DFT results

## Sr8YV3O16 in I4/m
r²SCAN+U results
B_0: 119 GPa